{"compound": "Ge3C", "space_group": "P2/m, monoclinic", "system": "neutral native C interstitial (C_i), Ge-rich environment, 32 atoms per supercell", "method": "SevenNet-l3i5 (machine-learned potential)", "formation energy E_f [eV]": -0.60}